DFT results

With r²SCAN+DMFT at 600 K with a fixed double counting, we obtain for Sc4CoPd3 in Im-3m (double counting: fixed, kelvin: 600) a magnetic-ion PDOS normalized to the total DOS at the poorer DMFT gap edge (0 when the gap is absent or determined by a wide band) of 0.00 %. With r²SCAN+DMFT at 600 K, we obtain for monoclinic MnSb2Se4 in C2/m, no. 12 (double counting: following, kelvin: 600) a magnetic-ion PDOS normalized to the total DOS at the poorer DMFT gap edge (0 when the gap is absent or determined by a wide band) of 1 %. With PBEsol+DMFT at 600 K with a fixed double counting, we obtain for triclinic V6O11 in P-1, no. 2 (double counting: fixed, bands: pbesol, kelvin: 600) a magnetic-ion PDOS normalized to the total DOS at the poorer DMFT gap edge (0 when the gap is absent or determined by a wide band) of 0.00 %. Calculations on tetragonal AlFeSr2PO3 in P4/nmm, no. 129 (double counting: following, kelvin: 600) with PBEsol+DMFT at 600 K yield a magnetic-ion PDOS normalized to the total DOS at the poorer DMFT gap edge (0 when the gap is absent or determined by a wide band) of 0.00 %.